## bare β-Ga2O3(010), Ga atom (in C4H10Ga; bonded to 2 C, and to 2 O of the surface) of reacted GaEt3 (split into C4H10Ga (on O) and C2H5 (on Ga)), coverage 0.73 per nm²
HSE06 ΔSCF on r²SCAN+rVV10 geometries results
remark: its lab check passed, but had no case like this; the surface is metastable, as it has a lower form; other products may be lower
binding energy offset of the gallium 2p3/2 photoemission peak from the substrate's own peak: -0.31 eV